First-principles data

[r2SCAN] GeSi3 (P-4m2), Ni on Ge's site, an ordered alloy (remark: may be far off, from a poor partition): nickel Bader net charge at a total defect charge of -1 = -0.65 e